formula  functional  remark  thermochemical threshold at 0 K [eV]
electron-impact fragmentation of SbHF gas into the cation SbF⁺ and the atomic anion H⁻  r2SCAN-D4//ωB97X-D3(BJ)  not checked against measurements  10.59